TiN(111), with a full layer of O in the places of the next N, and H on one O in three, reaction O-H* + Ru(PhEt)(Et-chd) → O-Ru(PhEt)(Et-chd·H)* (Ru(PhEt)(Et-chd) = (1-ethyl-1,4-cyclohexadiene)(ethylbenzene)ruthenium), 0.93 nm² cell, gas at 10 Pa by transition-state theory on optB88-vdW//r2SCAN+rVV10 (remark: r2SCAN+rVV10 missed its lab check on sticking probabilities; a higher saddle may lie on the way; crowded by its periodic images; the product can fall back, so it assumes a further step that takes 1 s; with estimated vibrations) -> log10 of the net rate per site in s⁻¹ at 150 °C, for this reaction in the absence of competing ones -11.3, log10 of the net rate per site in s⁻¹ at 250 °C, for this reaction in the absence of competing ones -10.0, log10 of the net rate per site in s⁻¹ at 350 °C, for this reaction in the absence of competing ones -10.9, log10 of the net rate per site in s⁻¹ at 450 °C, for this reaction in the absence of competing ones -11.7
bare tungsten(110), H2O adsorbed on a full inhibitor layer of N,N-dimethylaniline (bound by PhNMe2 → C8H10N* + ½ H2; 2.0 per nm²), 1.48 nm² supercell by transition-state theory on optB88-vdW//r2SCAN+rVV10 (remark: r2SCAN+rVV10 missed its lab check on layers' densities and losses) -> molecular desorption activation energy from the local Arrhenius slope at 250 °C 0.19 eV, log10(k_des/s⁻¹) for molecular desorption at 150 °C 11.5, log10(k_des/s⁻¹) for molecular desorption at 250 °C 12.0, log10(k_des/s⁻¹) for molecular desorption at 350 °C 12.2, log10(k_des/s⁻¹) for molecular desorption at 450 °C 12.4
a-HfO2 slab with 6.7 surface OH per nm², reaction O-H* + Hf(NMe2)4 → O-Hf(NMe2)3* + HNMe2 (Hf(NMe2)4 = tetrakis(dimethylamido)hafnium) at a full inhibitor layer of benzoic acid (bound by PhCOOH + OH* → C7H5O2* + H2O; 5.0 per nm²), less one molecule per cell,, 1.19 nm² supercell by HSE06-D3(BJ)//r2SCAN+rVV10 (remark: not checked against measurements; a surface atom is drawn up, over an unknown barrier; one patch of a glass that a learned potential made; the inhibitors move aside, over an unknown barrier) -> ΔE, separated reactants → adsorbed products 1.39 eV
a-SiO2 slab with 4.1 surface OH per nm², reaction O-[C10H23Si]* + HfCl4 → O-HfCl3* + [C10H23Si]Cl at a full inhibitor layer of (dimethylamino)dimethyl(octyl)silane (bound by SiMe2(nOct)(NMe2) + H* → SiC10H23* + C2H7N; 2.8 per nm²), less one molecule per cell,, 1.45 nm² supercell by ωB97M-V//r2SCAN+rVV10 (remark: not checked against measurements; an unconfirmed saddle; one patch of a glass that a learned potential made; the reference layer relaxed to a lower form; the slab has a lower form) -> transition-state energy relative to the separated reactants 0.92 eV, activation energy E_a referenced to the adsorbed state 1.99 eV
Ru(0001) surface with a full monolayer of hydrogen adsorbed at fcc sites, tricarbonyl(trimethylenemethane)ruthenium adsorbed, surface cell area 1.01 nm², p = 10 Pa by transition-state theory on r2SCAN+rVV10 (remark: not checked against measurements; another reaction may be faster) -> common logarithm of the fraction of sites occupied by the intact molecule at equilibrium at 250 °C, disregarding reactions -8.5
bare copper(111), bis(acetylacetonato)dioxomolybdenum adsorbed, 1.48 nm² supercell by RPBE//r2SCAN+rVV10 (remark: not checked against measurements) -> molecular adsorption energy, E(surface + molecule) − E(surface) − E(molecule) 0.83 eV